DFT results

A (10-10)-oriented surface of Hf2InPd3 (P-3m1) (8.0 Å film) was studied in DFT (r2SCAN), where its density of electronic states g(E) within roughly 0.2 eV on either side of the Fermi level equals 0.690 states/eV per atom. A (010)-oriented surface of Mo2NbW3 (Imma) (9.5 Å film) was studied in DFT (r2SCAN), where its density of electronic states g(E) within roughly 0.2 eV on either side of the Fermi level equals 0.791 states/eV per atom. Within hybrid DFT (HSE06), a (101)-oriented surface of Pd4RhSc5 (P4/mmm) (12.8 Å film) (remark: doubtful: the k-mesh, or the interpolation on it, may be too coarse) is found to have a density of electronic states g(E) within roughly 0.2 eV on either side of the Fermi level of 0.403 states/eV per atom. The (110) surface of Hf2CrIn (P4/mmm) (9.2 Å film) was studied in DFT (PBEsol), where its density of electronic states g(E) within roughly 0.2 eV on either side of the Fermi level equals 1.159 states/eV per atom.